Compound & Space group & Case & Theory & Remark & Dissolution energy of Bi from bulk Bi (Nb-rich) [eV] & Dissolution energy of Bi from bulk Bi (N-rich) [eV] \\
\hline
Nb2N & P-31m & Bi on N's site, the lowest of the inequivalent sites, rich limits set by the pure elements or spontaneous vacancies, ignoring other compounds & optB86b-vdW on r2SCAN geometries & not checked against measurements & 7.51 & 10.66 \\